DFT results

M-gadolinium niobate, Br dopant on an O site (3-fold site), 1 out of 16 by MS-PBEl (remark: doubtful: it includes the strain energy of another functional's geometry) -> substitution energy 5.39 eV
Ca2TiRh4As3 (P-4m2), Pb dopant on an As site (4-fold site), 1 out of 9 by rev-vdW-DF2 (remark: doubtful: it includes the strain energy of another functional's geometry) -> substitution energy 1.95 eV
BeZnSi2As4 (I-4), Ga substituting for Zn, 1 in 4 by HSE06 (remark: doubtful: it includes the strain energy of another functional's geometry) -> substitution energy 1.09 eV
BiAt (C2/m), Sb dopant on a Bi site (3-fold site), 1 out of 12 by LDA (remark: doubtful: it includes the strain energy of another functional's geometry) -> substitution energy 0.04 eV
W2SnS4Se2 (P1), As dopant on a S site (site 4 of 4), 1 out of 16 by HSE06 (remark: doubtful: it includes the strain energy of another functional's geometry) -> substitution energy 1.56 eV
geikielite (magnesium titanate), Cr dopant on a Mg site, 1 out of 14 by r2SCAN (remark: doubtful) -> substitution energy 2.52 eV
ZrTiSe4 (P2/m), Al substituting for Zr, 1 in 4 by r2SCAN+D3(BJ) -> substitution energy 2.80 eV
Mo6GaSi (Pm-3), Nb dopant on a Mo site, 1 out of 24 by MACE-MPA-0 (machine-learned potential) -> substitution energy -0.25 eV
PbCd5Se6 (R3), Sb dopant on a Se site (site 2 of 4), 1 out of 24 by r2SCAN+rVV10+SOC (remark: doubtful: it includes the strain energy of another functional's geometry) -> substitution energy 2.03 eV
Sc4BBr3Cl2 (P-1), S dopant on a Br site (site 1 of 2), 1 out of 9 by r2SCAN -> substitution energy -0.14 eV
CsBeBr3 (Cmc2_1), Te dopant on a Br site (next to 2 Be), 1 out of 18 by SCAN (remark: doubtful: it includes the strain energy of another functional's geometry) -> substitution energy 2.76 eV
SrNi2Al9 (P6/mmm), Cu dopant on a Ni site, 1 out of 12 by r2SCAN -> substitution energy 1.64 eV
Sc4Ge2O (I4/mmm), Sn substituting for Ge, 1 in 10 by HSE06 -> substitution energy 0.34 eV
ZrSiO4 (zirconium silicate) (I4_1/amd), Cd dopant on a Si site, 1 out of 6 by PBEsol -> substitution energy 11.20 eV
MgCdHg3Te5 (Cm), P substituting for Te (next to 3 Cd and 1 Hg), 1 in 15 by BLYP+D3(BJ) -> substitution energy 0.94 eV
A15 V3Sb, Ge dopant on a Sb site, 1 out of 8 by PET-OMAD-S (machine-learned potential) -> substitution energy -0.43 eV